| compound | space group | method | remark | result |
|---|---|---|---|---|
| CuAgCo2 | I-4m2 | HSEsol | doubtful: the cells may be in different spin or electronic states, so their differences needn't come from the stated change | density of states within about 0.4 eV of the Fermi level 0.286 states/eV per atom; spin polarisation near the Fermi level -19.35 %; largest spin moment on one atom 2.100 μB |
| MnHg2PN4 | Fmm2 | DFT (r2SCAN) | - | highest zone-centre vibration of the computed cell 853.9 cm⁻¹; largest spin moment on one atom 3.498 μB |
| Ir6ZnAl5 | Cmmm | DFT (PBEsol) | - | density of states within about 0.4 eV of the Fermi level 0.136 states/eV per atom |
| AlW6Ta | R-3m | hybrid DFT (HSE06) | - | bulk modulus 284 GPa |